Simulation summary

cinnabar-type HgSe, Hg-site Sn (SnHg), site fraction 1/12 / DD-RSH-CAM / calculated widest gap near the Fermi level: 0.718 eV / calculated gap between filled and empty levels: 0.718 eV; vs experimental value: undoped HgSe (F-43m): band gap 0.0 eV (zero-gap material)
HfZr3N2 (Cmmm), neutral N vacancy (site 1 of 3), 24-atom cell / r²SCAN / mean outward shift of the defect site's first shell of neighbours: 0.052 Å / largest shift of a host atom: 0.090 Å
Fe2PdNi2 (P4/mbm), (100) surface, 6.7 Å film / GGA-PBEsol / work function: 4.46 eV
TiN₃Cl₃ (P-1), Cl-site Te (TeCl) (site 2 of 3), site fraction 1/12 / r2SCAN+rVV10 / substitution energy: 3.09 eV
HfZrCN (P3m1), Hf-site Mo (MoHf) (next to 6 C), site fraction 1/8 / r²SCAN / lattice constant a: 3.200 Å / lattice constant c: 10.95 Å / mean distance from the doped site to its 6 nearest neighbours: 2.251 Å / change in volume per atom: -1.473 %
RuRh₃ (I4/mmm) / PET-OMAD-S (machine-learned potential) / formation energy: 0.04 eV/atom
InGa₃P₃Sb (P3m1), Ga-site Ge (GeGa) (next to 1 P and 3 Sb), site fraction 1/12 / r²SCAN / lattice constant a: 4.055 Å / lattice constant c: 13.37 Å / mean distance from the doped site to its 4 nearest neighbours: 2.551 Å / change in volume per atom: 0.426 %
Y₈PtSe₃S₄ (R-3m), neutral H in an interstitial position (Hᵢ), pure-element reservoirs, 32-atom supercell / r²SCAN / formation energy: -0.23 eV